First-principles data

- CoAl (cobalt aluminide) (space group P4/mmm), neutral Co monovacancy (V<sub>Co</sub>), 32-atom simulation cell, -0.5% equibiaxial strain parallel to (001): PBE average outward relaxation of the first-neighbor shell around the defect -0.064 Å, maximum displacement of a host atom from its unrelaxed position 0.064 Å
- WMoSe<sub>2</sub>Te<sub>2</sub> (space group P3m1), neutral Mo-on-Te antisite defect (Mo<sub>Te</sub>) (next to 3 W), 24-atom host supercell: rev-vdW-DF2 average outward relaxation of the first-neighbor shell around the defect -0.144 Å, maximum displacement of a host atom from its unrelaxed position 0.163 Å
- RuRhAl2 (space group P4/mmm), neutral Ru vacancy, 32-atom cell: PBEsol average outward relaxation of the first-neighbor shell around the defect -0.001 Å, maximum displacement of a host atom from its unrelaxed position 0.030 Å
- BaRh2 (space group Fd-3m), neutral Rh vacancy, 24-atom cell: r2SCAN average outward relaxation of the first-neighbor shell around the defect 0.130 Å, maximum displacement of a host atom from its unrelaxed position 0.183 Å
- Mg<sub>4</sub>CdZnAs<sub>4</sub> (space group P1), neutral As monovacancy (V<sub>As</sub>) (next to 1 Cd, 4 Mg and 2 Zn), 30-atom host supercell: PBEsol average outward relaxation of the first-neighbor shell around the defect -0.111 Å, maximum displacement of a host atom from its unrelaxed position 0.752 Å
- ordered TiSi<sub>0.5</sub>Ge<sub>0.5</sub> (space group Pmmm), neutral Ti monovacancy (V<sub>Ti</sub>) (site 2 of 2), 32-atom host supercell: PBE average outward relaxation of the first-neighbor shell around the defect -0.031 Å, maximum displacement of a host atom from its unrelaxed position 0.078 Å
- HfTi3N4 (space group C2/m), neutral Hf-on-Ti antisite (site 1 of 2), 32-atom cell: PBEsol average outward relaxation of the first-neighbor shell around the defect 0.038 Å, maximum displacement of a host atom from its unrelaxed position 0.046 Å
- Ge<sub>2</sub>BiSb<sub>3</sub>Te<sub>8</sub> (space group P1), neutral Te monovacancy (V<sub>Te</sub>) (site 1 of 8), 28-atom host supercell: PBEsol average outward relaxation of the first-neighbor shell around the defect -0.046 Å, maximum displacement of a host atom from its unrelaxed position 0.596 Å
- TiSiC<sub>2</sub> (space group P3m1), neutral Ti-on-Si antisite defect (Ti<sub>Si</sub>) (site 1 of 2), 32-atom host supercell: r2SCAN average outward relaxation of the first-neighbor shell around the defect 0.097 Å, maximum displacement of a host atom from its unrelaxed position 0.107 Å
- LiPd7 (space group Fm-3m), neutral Pd vacancy (next to 12 Pd), 32-atom cell: r2SCAN average outward relaxation of the first-neighbor shell around the defect -0.050 Å, maximum displacement of a host atom from its unrelaxed position 0.050 Å
- LaAlSi (space group I41md), neutral Al-on-La antisite, 30-atom cell: r2SCAN average outward relaxation of the first-neighbor shell around the defect -0.264 Å, maximum displacement of a host atom from its unrelaxed position 1.615 Å
- ordered Ga<sub>0.125</sub>Al<sub>0.875</sub>N (space group Cm), neutral N monovacancy (V<sub>N</sub>) (site 2 of 8), 32-atom host supercell: LDA average outward relaxation of the first-neighbor shell around the defect -0.064 Å, maximum displacement of a host atom from its unrelaxed position 0.130 Å
- PtZnGa<sub>2</sub>Al<sub>2</sub> (space group R3m), neutral Ga monovacancy (V<sub>Ga</sub>) (4-fold site), 24-atom host supercell: PBEsol average outward relaxation of the first-neighbor shell around the defect -0.085 Å, maximum displacement of a host atom from its unrelaxed position 0.233 Å
- Si<sub>3</sub>P<sub>4</sub> (space group I-43d), neutral P monovacancy (V<sub>P</sub>), 28-atom host supercell: PBE average outward relaxation of the first-neighbor shell around the defect -0.334 Å, maximum displacement of a host atom from its unrelaxed position 0.361 Å
- vacancy-ordered double perovskite Cs2PtCl6 (space group Fm-3m), neutral Cs vacancy, 36-atom cell: PBEsol average outward relaxation of the first-neighbor shell around the defect 0.035 Å, maximum displacement of a host atom from its unrelaxed position 0.043 Å
- Ga5AlP2As4 (space group R3), neutral P vacancy (next to 4 Ga), 24-atom cell: PBEsol average outward relaxation of the first-neighbor shell around the defect -0.239 Å, maximum displacement of a host atom from its unrelaxed position 0.466 Å